Simulation summary

1. ClF35HP7 in Amm2, #38: r2SCAN+rVV10 E_ST(h⁺) 1.34 eV, depth of the hole polaron level 3.46 eV
2. Ga2O7Ti2 in C2/c, #15: r2SCAN E_ST(h⁺) 0.72 eV, depth of the hole polaron level 2.16 eV
3. Ga2S3 in P21: r2SCAN+rVV10 E_ST(h⁺) 0.19 eV, depth of the hole polaron level 0.58 eV
4. HfO6Pb2Sn in R3, #146: r2SCAN E_ST(h⁺) 0.40 eV, depth of the hole polaron level 1.26 eV
5. F4K2MoO3 in Cmc2_1, #36: r2SCAN+rVV10 E_ST(h⁺) 1.46 eV, depth of the hole polaron level 3.04 eV
6. F6GaKNaTl in P4_2/mmc, #131: r2SCAN E_ST(h⁺) 1.14 eV, depth of the hole polaron level 2.92 eV
7. Cs6Ta5NbBrF35 in P1: r2SCAN+rVV10 E_ST(h⁺) 1.69 eV, depth of the hole polaron level 3.35 eV
8. GeHfO6Sr2 in I4/m, #87: r2SCAN E_ST(h⁺) 0.31 eV, depth of the hole polaron level 1.34 eV
9. Mg2O9Ta2Zn2 in P-3c1, #165: r2SCAN E_ST(h⁺) 0.46 eV, depth of the hole polaron level 1.84 eV
10. H3KSSi in C2/m, #12: r2SCAN+rVV10 E_ST(h⁺) 0.85 eV, depth of the hole polaron level 2.08 eV
11. Ca7F48Ge7Pb2 in R3, #146: r2SCAN E_ST(h⁺) 1.47 eV, depth of the hole polaron level 3.11 eV
12. orthorhombic potassium thiocyanate: r2SCAN+rVV10 E_ST(h⁺) 0.21 eV, depth of the hole polaron level 0.77 eV
13. AlIMgO6 in P4_2nm, #102: r2SCAN E_ST(h⁺) 0.28 eV, depth of the hole polaron level 1.48 eV
14. MoO6TeZn in P2_12_12, #18: r2SCAN+rVV10 E_ST(h⁺) 0.51 eV, depth of the hole polaron level 1.37 eV
15. zinc aluminate spinel: r2SCAN E_ST(h⁺) 0.22 eV, depth of the hole polaron level 0.99 eV
16. Cl4K3LiMg4Te4 in P-43m, #215: r2SCAN+rVV10 E_ST(h⁺) 0.66 eV, depth of the hole polaron level 1.65 eV
17. Ba2HfO4 in I4/mmm, #139: r2SCAN E_ST(h⁺) 0.45 eV, depth of the hole polaron level 1.39 eV
18. beryllium phosphate in R3, #146: r2SCAN E_ST(h⁺) 1.00 eV, depth of the hole polaron level 2.50 eV, STH level depth on oxygen 2.50 eV
19. boron nitride in P6_3/mmc, #194: r2SCAN+rVV10 (remark: no self-trapped carrier was found) E_ST(h⁺) 0.00 eV
20. ilmenite sodium antimonate: r2SCAN+rVV10 E_ST(h⁺) 0.94 eV, depth of the hole polaron level 2.56 eV
21. Ca5La2O24Ti8 in Pm, #6: r2SCAN E_ST(h⁺) 0.72 eV, depth of the hole polaron level 1.76 eV
22. Al2BeO8Si2 in I4_1/acd, #142: r2SCAN E_ST(h⁺) 0.77 eV, depth of the hole polaron level 2.21 eV
23. Dy10O34Si9Ti in Cm, #8: r2SCAN E_ST(h⁺) 1.44 eV, depth of the hole polaron level 3.23 eV
24. perovskite strontium germanate: r2SCAN E_ST(h⁺) 0.19 eV, depth of the hole polaron level 1.05 eV
25. Al16O23 in C2, #5: r2SCAN+rVV10 E_ST(h⁺) 1.49 eV, depth of the hole polaron level 2.94 eV
26. O7S3 in P1, #1: r2SCAN+rVV10 E_ST(h⁺) 1.00 eV, depth of the hole polaron level 2.51 eV
27. LaDyO2Cl2 in P4/nmm: r2SCAN+rVV10 E_ST(h⁺) 0.58 eV, depth of the hole polaron level 1.74 eV, self-trapped hole (STH) migration energy 0.00 eV
28. F15Ge5NbO in P1, #1: r2SCAN+rVV10 E_ST(h⁺) 1.48 eV, depth of the hole polaron level 3.27 eV
29. HIn2K5LiNS5 in P1, #1: r2SCAN+rVV10 E_ST(h⁺) 0.78 eV, depth of the hole polaron level 1.68 eV
30. O7RaSi3 in P2_1, #4: r2SCAN E_ST(h⁺) 1.13 eV, depth of the hole polaron level 2.62 eV
31. rubidium orthovanadate in Pnma, #62: r2SCAN E_ST(h⁺) 0.63 eV, depth of the hole polaron level 1.46 eV
32. Li2Mg2O3 in R-3m, #166: r2SCAN E_ST(h⁺) 0.48 eV, depth of the hole polaron level 1.54 eV